First-principles data

Within PBEsol, O5 Ta1 V1 (space group No. 11) (+0.5% uniaxial strain along [100]) is found to have a lattice constant a of 3.917 Å, a lattice constant b of 3.716 Å, a lattice constant c of 12.38 Å, a density of 5.749 g/cm³, a mean distance to the nearest neighbour of 1.799 Å and a shortest distance from Ta to its first shell of neighbours of 1.870 Å. ordered In₀.₅Al₀.₅BN₂ (space group No. 6) (+3% biaxial strain in the (010) plane, other dimensions held) was studied in r2SCAN, where its energy relative to the unstrained cell equals 25.61 meV/atom and its mean in-plane stress, positive in tension equals 12.79 GPa. Ba2 Sb1 (space group No. 139) (+1.8% shear strain between [110] and [001]) was studied in PBEsol, where its density of states within about 0.2 eV of the Fermi level equals 0.611 states/eV per atom. ordered TiSi₀.₆₂₅Ge₀.₃₇₅ (space group No. 6) (+3% uniaxial strain along [010]) was studied in MACE-MPA-0 (machine-learned potential), where its energy relative to the unstrained cell equals 4.695 meV/atom and its uniaxial stress, positive in tension equals 3.303 GPa. Within LDA, Al1 Ga2 P3 (space group No. 156) is found to have a lowest optical phonon at the zone centre (negative if imaginary) of 72.15 cm⁻¹. Within PBE, Cd3Se3O10 (space group P21) (remark: doubtful: it includes the strain energy of another functional's geometry) is found to have a formation energy of -0.90 eV/atom. Within LDA, Ge1 Pb1 (space group No. 166) is found to have a volume of 26.0 Å³/atom. Al1 C2 Ge1 Ti4 (space group No. 187) was studied in PBE, where its formation energy equals -0.81 eV/atom. Within LDA, Ge1 Nb1 Si1 Ti1 (space group No. 47) (+3% uniaxial strain along [001]) is found to have a calculated band gap of 0.00 eV. Within MACE-MPA-0+D3(BJ) (machine-learned potential), Lu1 O7 Si2 Y1 (space group No. 5) (+1% uniaxial strain along [001]) is found to have an energy relative to the unstrained cell of 0.516 meV/atom and a uniaxial stress, positive in tension of 1.299 GPa. Within r2SCAN, TaWMo2P4 (space group P-6m2) (remark: doubtful: it includes the strain energy of another functional's geometry) is found to have a formation energy of -0.10 eV/atom. Al1 Au3 La1 Si1 (space group No. 10) (-4.5% uniaxial strain along [100]) was studied in PBE, where its longest distance from La to its first shell of neighbours equals 3.653 Å and its mean transverse strain equals 1.583 %. B20 ruthenium monosilicide was studied in PBE (remark: without LO-TO splitting), where its highest zone-center phonon frequency equals 435 cm-1. Within PBE, CoPd (space group Pm-3m) is found to have a density of 10.17 g/cm³, a mean distance to the nearest neighbour of 2.598 Å, a lattice constant a of 3.000 Å and a mean distance from the Pd site to its 8 nearest neighbours of 2.598 Å. Within WC, Nb1 Si2 Zr1 (space group No. 26) is found to have a density of states within about 0.2 eV of the Fermi level of 0.464 states/eV per atom. Within PBE, Ti2CS2 (space group I4/mmm) (on the lattice of Hf2CS2) (remark: doubtful) is found to have a density of states within about 0.2 eV of the Fermi level of 0.377 states/eV per atom. 3C-silicon carbide (space group No. 216) (+3% uniaxial strain along [110]) was studied in GFN1-xTB (tight binding), where its energy relative to the unstrained cell equals 10.71 meV/atom and its uniaxial stress, positive in tension equals 10.06 GPa. Within AM05, Pt3Al (space group Pm-3m) (+1.6% biaxial strain in the (001) plane) is found to have a density of states within about 0.2 eV of the Fermi level of 0.703 states/eV per atom and a mean Fermi velocity of 3.750 10⁵ m/s. Within PET-MAD-S 1.6 (machine-learned potential), NbZrTi2Si8 (space group Amm2) is found to have a volume of 14.9 Å³/atom. Within PBE0, ordered Ge₀.₃₇₅Si₀.₆₂₅ (space group No. 8) is found to have a calculated band gap of 1.75 eV. Within r2SCAN, Li2NiAs2 (space group Cmcm) is found to have a calculated band gap of 0.00 eV. Within GFN1-xTB (tight binding), Ge3C (space group P63mc) is found to have a volume of 18.6 Å³/atom. Within LDA, In6NP2As3 (space group P3m1) is found to have a calculated band gap of 0.00 eV. K1 La1 O6 Ti2 (space group No. 123) was studied in PBE (remark: doubtful), where its mean electron effective mass equals 0.64 m_e. 2H-tungsten diselenide (space group No. 194) (-2.25% biaxial strain in the (0001) plane, other dimensions held) was studied in PET-MAD-S 1.6+D3(BJ) (machine-learned potential), where its lowest optical phonon at the zone centre (negative if imaginary) equals 23.11 cm⁻¹. Within PBEsol, Mn1 Se1 Te3 Zn3 (space group No. 38) (at 4 GPa) is found to have a volume of 25.2 Å³/atom. Within PBE+D3(BJ), Mo3 Re1 S8 (space group No. 44) (-1.2% uniaxial strain along [100]) is found to have a longest distance from Mo to its first shell of neighbours of 2.443 Å and a mean transverse strain of 0.262 %. Within WC, Nb2 O10 Sb1 V1 (space group No. 6) is found to have a calculated band gap of 0.61 eV. Within PET-MAD-S 1.6+D3(BJ) (machine-learned potential), ordered Sb₂S₁.₅Se₁.₅ (space group No. 11) (+0.5% biaxial strain in the (001) plane) is found to have an energy relative to the unstrained cell of 0.271 meV/atom and a mean in-plane stress, positive in tension of 0.329 GPa. An ultrathin sheet of GeSe (germanium selenide) was studied in r2SCAN (remark: doubtful), where its electron affinity equals 3.34 eV. Within PET-OMat-S (machine-learned potential), F1 Ni2 Sc1 Se3 (space group No. 187) is found to have a lowest optical phonon at the zone centre (negative if imaginary) of 64.19 cm⁻¹. Within HSE06@PBE, ordered Zr₀.₇₅Hf₀.₂₅O₂ (space group No. 115) is found to have a calculated smallest direct gap of 6.186 eV.